At the GGA-PBEsol level, tetragonal CaCl2 shows a total (electronic + ionic) dielectric constant of 7.1. In experiments on CaCl2 (deformed rutile, Pnnm), the static permittivity is 10.5.

According to GGA-PBEsol, RbCsKCu3P2 (R3m, no. 160) (1 + 1 superlattice) has a total (electronic + ionic) dielectric constant of 12.6.